Compound; Case; Method; Remark; Result
gas-phase reaction WF6 + cyclo[OSiH2OSiH2OSiH2OSiH2] → W(OSiH2OSiH2OSiH2OSiH2F)F5; "second reactant: a molecular model of a siloxane ring of four Si; surface modeled: silica"; r²SCAN-D4//ωB97X-D3(BJ); not checked against measurements; 298 K reaction enthalpy -54.0 kJ/mol
gas-phase reaction Al(acac)Cl2 → Al(acac)Cl + Cl; acac: acetylacetonate; optB88-vdW//PBE0-D3(BJ); not checked against measurements; ΔH_298K of reaction 507.2 kJ/mol
vapor-phase ligand metathesis of MoCl₄ with SiH(CH₃)₃ giving MoHCl₃ and SiCl(CH₃)₃; -; ωB97M-V//ωB97X-D3(BJ); not checked against measurements; "298 K reaction enthalpy -17.8 kJ/mol; Gibbs free energy of reaction at 100 °C and 1 bar -22.5 kJ/mol; Gibbs free energy of reaction at 200 °C and 1 bar -24.3 kJ/mol; Gibbs free energy of reaction at 300 °C and 1 bar -26.2 kJ/mol; Gibbs free energy of reaction at 400 °C and 1 bar -28.3 kJ/mol"
gas-phase reaction Si(CH3)3(N(CH3)2) + Si(NH2)(OSiH3)3 → Si(CH3)3(NH2) + Si(OSiH3)3(N(CH3)2); "second reactant: a molecular model of an amino group on oxide; surface modeled: silicon oxynitride"; ωB97M-V//ωB97X-D3(BJ); not checked against measurements; "298 K reaction enthalpy -3.2 kJ/mol; Gibbs free energy of reaction at 100 °C and 1 bar -2.8 kJ/mol; Gibbs free energy of reaction at 200 °C and 1 bar -2.7 kJ/mol; Gibbs free energy of reaction at 300 °C and 1 bar -2.6 kJ/mol; Gibbs free energy of reaction at 400 °C and 1 bar -2.5 kJ/mol"